First-principles data

At the r2SCAN with HSE06 band edges level, the H interstitial (H_i) in wolframite-type MgWO4 in P2/c (in the growth that favours it most) (remark: further charges may be stable) shows a defect formation energy with EF halfway between the VBM and CBM of -0.15 eV. According to r2SCAN+rVV10 with HSE06 band edges, I on Se's site in Rb2Se2 in P-62m (site 4h at 1/3 2/3 0.2, in the growth that favours it most) (remark: further charges may be stable) has a defect formation energy with EF halfway between the VBM and CBM of 0.62 eV. At the r2SCAN with HSE06 band edges level, Zr-site Nd (Nd_Zr) in Hf3ZrO8 in P1 (in the growth that favours it most) shows a defect formation energy with EF halfway between the VBM and CBM of 0.18 eV. According to r2SCAN+rVV10 with HSE06 band edges, interstitial Se in SbAsSe3 in Pnma (in the growth that favours it most) has a defect formation energy with EF halfway between the VBM and CBM of 1.42 eV. At the r2SCAN with HSE06 band edges level, a substitutional In atom (In_Si) in open-framework Si (Si24) in Cmcm (site 8f at 0 0.24 0.05, in the growth that favours it most) shows a defect formation energy with EF halfway between the VBM and CBM of 1.11 eV. According to r2SCAN+rVV10 with HSE06 band edges, Se-site As (As_Se) in In2Se3 in Cc (site 4a at 0.18 0.08 0.39, in the growth that favours it most) has a defect formation energy with EF halfway between the VBM and CBM of 0.76 eV. At the r2SCAN+rVV10 with HSE06 band edges level, Cl-site O (O_Cl) in C21H14BrClN2 in P-1 (in equilibrium with the phases into which the crystal would decompose) shows a defect formation energy with EF halfway between the VBM and CBM of 0.58 eV. At the r2SCAN with HSE06 band edges level, an O vacancy defect (Vac_O) in BiCuOSe in P4/nmm (in the growth that favours it most) (remark: further charges may be stable) shows a defect formation energy with EF halfway between the VBM and CBM of 1.44 eV.